BaSbTe2F (P4/nmm, tetragonal) by r2SCAN+rVV10 -> Bader volume averaged over Ba sites 25.1 Å3, Bader volume averaged over Sb sites 27.3 Å3, Bader volume averaged over Te sites 42.1 Å3, Bader volume averaged over F sites 14.9 Å3
LaCo2Cu (R3m, rhombohedral) by r²SCAN -> Bader volume averaged over La sites 23.2 Å3, Bader volume averaged over Co sites 16.4 Å3, Bader volume averaged over Cu sites 16.3 Å3
NiAs-type CrTe by r²SCAN -> Bader volume averaged over Cr sites 13.7 Å3, Bader volume averaged over Te sites 33.8 Å3
LaAm5N6 (C2/m, monoclinic) by r²SCAN -> Bader volume averaged over La sites 19.2 Å3, Bader volume averaged over Am sites 18.1 Å3, Bader volume averaged over N sites 13.8 Å3
Sr2MgAg3Ge4 (P-4m2, tetragonal) by r²SCAN -> Bader volume averaged over Sr sites 19.6 Å3, Bader volume averaged over Mg sites 6.9 Å3, Bader volume averaged over Ag sites 23.4 Å3, Bader volume averaged over Ge sites 26.2 Å3
BaCa3Au4 (P4/mmm, tetragonal) by r²SCAN -> Bader volume averaged over Ba sites 25.6 Å3, Bader volume averaged over Ca sites 14.4 Å3, Bader volume averaged over Au sites 34.1 Å3
In5Bi6 (Immm) by r2SCAN+rVV10 -> Bader volume averaged over In sites 26.1 Å3, Bader volume averaged over Bi sites 33.1 Å3
KAcO2 (R-3m, rhombohedral) by r²SCAN -> Bader volume averaged over K sites 20.8 Å3, Bader volume averaged over Ac sites 22.9 Å3, Bader volume averaged over O sites 18.5 Å3
La2Pd6Si3 (P-62m, hexagonal) by r²SCAN -> Bader volume averaged over La sites 20.4 Å3, Bader volume averaged over Pd sites 20.0 Å3, Bader volume averaged over Si sites 14.9 Å3
Sn5SbTe4 (I4/mmm) by r2SCAN+rVV10 -> Bader volume averaged over Sn sites 25.7 Å3, Bader volume averaged over Sb sites 34.0 Å3, Bader volume averaged over Te sites 36.6 Å3
RbO2H2F (P-421m, tetragonal) by r²SCAN -> Bader volume averaged over Rb sites 26.3 Å3, Bader volume averaged over O sites 16.1 Å3, Bader volume averaged over H sites 1.4 Å3, Bader volume averaged over F sites 17.1 Å3
Mg2As2O5 (P-1, triclinic) by r²SCAN -> Bader volume averaged over Mg sites 4.9 Å3, Bader volume averaged over As sites 16.9 Å3, Bader volume averaged over O sites 14.9 Å3
CsU2O4F5 (Cmcm) by r²SCAN -> Bader volume averaged over Cs sites 37.8 Å3, Bader volume averaged over U sites 14.3 Å3, Bader volume averaged over O sites 19.2 Å3, Bader volume averaged over F sites 14.8 Å3
Ca4Pd3Sb8 (P-4m2, tetragonal) by r2SCAN+rVV10 -> Bader volume averaged over Ca sites 14.2 Å3, Bader volume averaged over Pd sites 21.2 Å3, Bader volume averaged over Sb sites 32.9 Å3
Zr4AlSi (P4/mcc, tetragonal) by r²SCAN -> Bader volume averaged over Zr sites 19.1 Å3, Bader volume averaged over Al sites 22.4 Å3, Bader volume averaged over Si sites 22.3 Å3
Mn2Ni9Sn (P4/mmm, tetragonal) by r²SCAN -> Bader volume averaged over Mn sites 10.2 Å3, Bader volume averaged over Ni sites 11.7 Å3, Bader volume averaged over Sn sites 14.6 Å3
Y2Pd2Sn (P4/mbm, tetragonal) by r²SCAN -> Bader volume averaged over Y sites 15.4 Å3, Bader volume averaged over Pd sites 24.6 Å3, Bader volume averaged over Sn sites 29.7 Å3
Hf3CrCo8 (R3m, rhombohedral) by r²SCAN -> Bader volume averaged over Hf sites 13.4 Å3, Bader volume averaged over Cr sites 12.5 Å3, Bader volume averaged over Co sites 13.3 Å3
CaZnSnF6 (P312, trigonal) by r²SCAN -> Bader volume averaged over Ca sites 11.8 Å3, Bader volume averaged over Zn sites 8.7 Å3, Bader volume averaged over Sn sites 20.5 Å3, Bader volume averaged over F sites 16.0 Å3
Rb6Au2OF (R-3m, rhombohedral) by r2SCAN+rVV10 -> Bader volume averaged over Rb sites 29.3 Å3, Bader volume averaged over Au sites 55.5 Å3, Bader volume averaged over O sites 18.5 Å3, Bader volume averaged over F sites 16.2 Å3
Er2Ni2In (P4/mbm, tetragonal) by r²SCAN -> Bader volume averaged over Er sites 15.9 Å3, Bader volume averaged over Ni sites 18.9 Å3, Bader volume averaged over In sites 25.8 Å3
K3Mo2O7Br (P63/mmc, hexagonal) by r²SCAN -> Bader volume averaged over K sites 19.8 Å3, Bader volume averaged over Mo sites 11.0 Å3, Bader volume averaged over O sites 17.4 Å3, Bader volume averaged over Br sites 40.0 Å3
CuSiO3·H2O dioptase by r2SCAN+U -> Bader volume averaged over Cu sites 9.8 Å3, Bader volume averaged over H sites 1.7 Å3, Bader volume averaged over Si sites 2.8 Å3, Bader volume averaged over O sites 15.4 Å3
MnAu7 (I4/mmm) by r²SCAN -> Bader volume averaged over Mn sites 11.0 Å3, Bader volume averaged over Au sites 18.2 Å3